At the HSE06 level, In₅Bi₃ in I4/mcm, #140 (r2SCAN-relaxed structure) (remark: without dispersion, so weakly bound layers or chains may lie too far apart) shows a mean Fermi velocity of 6.98 ×10⁵ m/s.
According to LAK, YAgSb₂ in P4/nmm, #129 (r2SCAN-relaxed structure) has a mean Fermi velocity of 10.2 ×10⁵ m/s.
According to HSE06, Y3Tl5 in Cmcm (r2SCAN structure, axes b < a < c) has a mean Fermi velocity of 5.73 ×10⁵ m/s.
At the PBEsol level, Nb₅Ga₁₃ in Cmmm, #65 (r2SCAN-relaxed structure, c < a < b) shows a mean Fermi velocity of 4.33 ×10⁵ m/s.
At the PBEsol level, Cs in Fm-3m (r2SCAN structure) shows a mean Fermi velocity of 5.79 ×10⁵ m/s.
At the r2SCAN with spin–orbit coupling level, La3TiSb5 in P63/mcm (r2SCAN structure) (remark: without dispersion, so weakly bound layers or chains may lie too far apart) shows a mean Fermi velocity of 6.35 ×10⁵ m/s.
According to r2SCAN with spin–orbit coupling, Bi2Ir2O7 in Fd-3m (r2SCAN structure) has a mean Fermi velocity of 2.48 ×10⁵ m/s.
According to r2SCAN, CaPtP in Pmc2₁, #26 (r2SCAN-relaxed structure, a < c < b) (remark: its Fermi surface is small, so slight doping could change this greatly; it has a gap, or nearly one, in some functional, so may be no metal) has a mean Fermi velocity of 2.07 ×10⁵ m/s.
At the PBEsol level, KHg₂ in Imma, #74 (structure optimized with r2SCAN, axes chosen so that c > b > a) shows a mean Fermi velocity of 6.73 ×10⁵ m/s.
At the HSE06 level, LaCuSn in P6₃/mmc, #194 (r2SCAN-relaxed structure) shows a mean Fermi velocity of 6.45 ×10⁵ m/s.
According to HSE06, Al₄Ca in I4/mmm, #139 (r2SCAN-relaxed structure) has a mean Fermi velocity of 9.44 ×10⁵ m/s.
According to LAK, B2 YAl (r2SCAN-relaxed structure) has a mean Fermi velocity of 6.97 ×10⁵ m/s.
According to HSE06, La₃Pd₄Zn₄ in Immm, #71 (structure optimized with r2SCAN, axes chosen so that c > b > a) has a mean Fermi velocity of 5.64 ×10⁵ m/s.
According to LAK, LiPt₂ in Fd3̄m, #227 (r2SCAN-relaxed structure) has a mean Fermi velocity of 8.57 ×10⁵ m/s.
At the r2SCAN with spin–orbit coupling level, RbAu₃Ga₂ in Pnma, #62 (relaxed using the r2SCAN functional, b the shortest axis and a the longest) shows a mean Fermi velocity of 4.95 ×10⁵ m/s.
At the LAK level, La₂Pd₂Pb in P4/mbm, #127 (r2SCAN-relaxed structure) shows a mean Fermi velocity of 5.23 ×10⁵ m/s.
According to PBEsol, LuB₄ in P4/mbm, #127 (r2SCAN-relaxed structure) has a mean Fermi velocity of 7.05 ×10⁵ m/s.
According to r2SCAN, YRu₂Si₂ in I4/mmm, #139 (r2SCAN-relaxed structure) has a mean Fermi velocity of 5.99 ×10⁵ m/s.
According to HSE06, Heusler LuAu₂In (r2SCAN-relaxed structure) has a mean Fermi velocity of 11.2 ×10⁵ m/s.
According to r2SCAN, LaNi₂Si in R3̄m, #166 (r2SCAN-relaxed structure) has a mean Fermi velocity of 5.92 ×10⁵ m/s.
At the HSE06 level, Mg5In2 in Ibam (r2SCAN structure, axes c < a < b) shows a mean Fermi velocity of 9.61 ×10⁵ m/s.
According to r2SCAN, CaMgPd in Pnma, #62 (r2SCAN cell and atomic positions, with c > a > b) has a mean Fermi velocity of 6.95 ×10⁵ m/s.
At the HSE06 level, Zr₂Al₃ in Fdd2, #43 (r2SCAN-relaxed structure, c < a < b) shows a mean Fermi velocity of 4.92 ×10⁵ m/s.
At the r2SCAN level, CsCl-type YTl in Pm-3m (r2SCAN structure) shows a mean Fermi velocity of 7.09 ×10⁵ m/s.
According to PBEsol, La₂IrIn₈ in P4/mmm, #123 (r2SCAN-relaxed structure) has a mean Fermi velocity of 7.03 ×10⁵ m/s.
According to LAK, ScCd3 in P63/mmc (r2SCAN structure) has a mean Fermi velocity of 5.92 ×10⁵ m/s.
According to r2SCAN, AgAuTe₄ in P2/c, #13 (r2SCAN cell and atomic positions, with c > a > b) (remark: without dispersion, so weakly bound layers or chains may lie too far apart; its Fermi surface is small, so slight doping could change this greatly; it has a gap, or nearly one, in some functional, so may be no metal) has a mean Fermi velocity of 3.27 ×10⁵ m/s.
At the PBEsol level, HfAs₂ in Pnma, #62 (r2SCAN cell and atomic positions, with c > a > b) shows a mean Fermi velocity of 4.98 ×10⁵ m/s.
At the r2SCAN with spin–orbit coupling level, Cu3Au-type ScPt₃ (r2SCAN-relaxed structure) shows a mean Fermi velocity of 4.74 ×10⁵ m/s.
According to r2SCAN with spin–orbit coupling, L21 Ni₂ZrAl (r2SCAN-relaxed structure) (remark: the lattice has imaginary phonons at 295 K in one or more functionals) has a mean Fermi velocity of 3.95 ×10⁵ m/s.
According to r2SCAN with spin–orbit coupling, NaCl-type YSe (r2SCAN-relaxed structure) (remark: the lattice has imaginary phonons at 295 K in one or more functionals) has a mean Fermi velocity of 9.13 ×10⁵ m/s.
At the r2SCAN with spin–orbit coupling level, RhSi in P2₁/c, #14 (structure optimized with r2SCAN, axes chosen so that c > b > a) shows a mean Fermi velocity of 3.86 ×10⁵ m/s.